{"formula": "amorphous InGaZnO4 (a-InGaZnO4)", "case": "O atom (bonded to 3 In; 3.34 Å from the defect) at an O vacancy (charge +2; the missing O was bonded to 1 In, 1 Ga and 1 Zn; nearest metals Zn at 2.3 Å, In at 2.6 Å, Ga at 2.7 Å, Zn at 3.2 Å and In at 3.4 Å)", "xc": "LAK on r2SCAN geometries", "remark": "such values missed their lab check; a learned potential made the glass", "oxygen-17 quadrupolar coupling C_Q [MHz]": 4.61}